Simulation summary

orthorhombic calcium metatantalate(001) surface by r2SCAN meta-GGA => surface formation energy 1.13 J m⁻²